Computed values

rutile-phase TiO2 containing 2 Sc and 1 W in place of Ti atoms per 8 formula units (minimum-energy arrangement among those tried, cell and ions relaxed to zero stress, Imm2, a ≤ b along the undistorted rutile axes) was studied in r²SCAN+rVV10 (remark: not checked against measurements), where its a-axis length equals 4.648 Å, its b-axis length equals 4.648 Å, its c-axis length equals 3.025 Å, its V/Z equals 32.67 Å³ and its largest departure of a unit-cell angle from 90° equals 1.1 degrees.

Within DFT (LDA), layered hexagonal (held flat) Ga0.75Sc0.25N with Lu on 8.33% of the cation sites (stress-free, one quasi-random Ga32Sc12Lu4N48 cell) (remark: not checked against measurements) is found to have a cell length a of 3.437 Å and a unit-cell parameter c of 4.527 Å.

Within DFT (LDA), AlN in the NaCl (B1) structure containing 50% yttrium on the metal sites (unstressed, disorder represented by a single Al24Y24N48 quasirandom cell) (remark: not checked against measurements) is found to have a cell length a of 4.528 Å.

Within DFT (PBEsol), perovskite LaAlO3 ((110) film at 0% biaxial strain, space group C2/c, pseudocubic axes a ≤ b) (remark: not checked against measurements; its symmetry isn't settled) is found to have an a-axis length of 3.777 Å, a b-axis length of 3.777 Å, a c-axis length of 3.779 Å, a V/Z of 53.91 Å³, a mean bridging-anion bond angle between neighbouring octahedra of 168.2 degrees and a largest departure of a unit-cell angle from 90° of 0.2 degrees.